DFT results

We ran r2SCAN on a-W$_{35}$Ni$_{25}$B$_{15}$P$_{25}$ (at.%) (remark: a learned potential made the glass; this method failed its lab check) and found that its total thermal conductivity at 100 K is 1.47 W/mK, its total thermal conductivity at 150 K is 2.07 W/mK, its total thermal conductivity at 200 K is 2.64 W/mK, its total thermal conductivity at 250 K is 3.20 W/mK, its total thermal conductivity at 400 K is 4.90 W/mK and its total thermal conductivity at 500 K is 6.07 W/mK.
When W$_{70}$Si$_{30}$ amorphous alloy is calculated with r2SCAN (remark: a learned potential made the glass; this method failed its lab check), the total thermal conductivity at 100 K is 1.83 W/mK, the total thermal conductivity at 150 K is 2.59 W/mK, the total thermal conductivity at 200 K is 3.33 W/mK, the total thermal conductivity at 250 K is 4.04 W/mK, the total thermal conductivity at 400 K is 6.16 W/mK and the total thermal conductivity at 500 K is 7.60 W/mK.
When W$_{50}$Nb$_{12}$B$_{38}$ amorphous alloy (at.%) is calculated with r2SCAN (remark: a learned potential made the glass; this method failed its lab check), the total thermal conductivity at 100 K is 1.81 W/mK, the total thermal conductivity at 150 K is 2.56 W/mK, the total thermal conductivity at 200 K is 3.30 W/mK, the total thermal conductivity at 250 K is 4.04 W/mK, the total thermal conductivity at 400 K is 6.25 W/mK and the total thermal conductivity at 500 K is 7.74 W/mK.
We ran r2SCAN on W$_{77}$Zr$_{13}$B$_{10}$ amorphous alloy (at.%) (remark: a learned potential made the glass; this method failed its lab check) and found that its total thermal conductivity at 100 K is 2.01 W/mK, its total thermal conductivity at 150 K is 2.85 W/mK, its total thermal conductivity at 200 K is 3.65 W/mK, its total thermal conductivity at 250 K is 4.45 W/mK, its total thermal conductivity at 400 K is 6.89 W/mK and its total thermal conductivity at 500 K is 8.54 W/mK.